| Crystal | System | Theory | Remark | Result |
|---|---|---|---|---|
| Co replacing Cu at the coincidence-site interface joining the Al-terminated (001) face of θ-CuAl₂ to the (001) face of TiN | solute coverage 1 atom per 0.72 nm², 1:4 coincidence cell, 0° rotation, TiN strained 0.3% and 0.3% | GGA-PBEsol | the same calculation in r2SCAN missed its lab check; an idealized interface, with no sites tried inside the TiN | solute-induced change in the work of separation per solute atom in the Rice-Wang model, solute on the TiN side after fracture (negative = embrittling) 5.26 eV |
| Sn on the Co site at the CSL interface between Si-terminated CoSi₂(111) and β-Si₃N₄(0001) | solute coverage 1 atom per 0.49 nm², 4:1 coincidence cell, 0° rotation, Si₃N₄ strained -1.2% and -1.2% | RPBE | the same calculation in r2SCAN missed its lab check; an idealized interface, with no sites tried inside the Si3N4; depends on the coverage, as the cell is narrow; the fracture surfaces are metastable | solute-induced change in the work of separation per solute atom in the Rice-Wang model, solute on the CoSi₂ side after fracture (negative = embrittling) -1.37 eV |
| Pd at the fcc Cu Σ13 (431)[-111] symmetric tilt boundary | one segregated atom for every 0.98 nm² of boundary | RPBE | only its sign in r2SCAN was checked against measurements | Rice-Wang strengthening energy per solute atom (positive = strengthening, negative = embrittling), solute left at its as-cleaved site 0.19 eV |
| Mn on the Co site at the CSL interface between Si-terminated CoSi₂(111) and Si-terminated 3C-SiC(111) | solute coverage 1 atom per 1.10 nm², 9:13 coincidence cell, 13.9° rotation, SiC strained 1.5% and 1.5% | GGA-PBEsol | the same calculation in r2SCAN missed its lab check; an idealized interface, with no sites tried inside the SiC; includes a transfer of charge that parted faces wouldn't have | solute-induced change in the work of separation per solute atom in the Rice-Wang model, solute on the SiC side after fracture (negative = embrittling) 0.97 eV |